Formula; Symmetry; System; Functional; Remark; Axial ⁹¹Zr hyperfine coupling b (A∥ = a + 2b) [MHz]
monoclinic ZrO2; P21/c; (Al_{Zr} + H_{i}) complex, charge -1, spin 1/2, about C1 symmetry, nucleus: Zr with 7 O at 2.07 to 2.32 Å, 3.32 Å from the atom with the most spin; r²SCAN on HSE06 geometries; "hardly checked against measurements for such a metal; this charge is never the stable one; the orbital term is left out, and may be large; the isotropic part lacks core polarization; in a test radical the isotropic part was over 25% off the all-electron value"; -2.01
HfZrO4; Pc; Al on Hf's site next to N on O's site, polar orthorhombic phase, Hf and Zr in alternate (001) planes, charge +1, spin 1/2, on the O site with 2 Hf and 1 Zr at a mean 2.11 Å, about C1 symmetry, nucleus: Zr with 6 O at 2.03 to 2.22 Å and 1 N at 2.36 Å, 2.36 Å from the atom with the most spin; HSE06 hybrid DFT; the isotropic part lacks core polarization; 0.49